Simulation summary

At the RPA@r2SCAN level, orthorhombic Ge1 Li2 N2 O2 Zr1 [Pmm2] (remark: doubtful: the cell and its end members may not have kept one structure) shows an E_mix (ref. LiGeNO and LiZrNO, both Pmmn) of 128.3 meV/atom.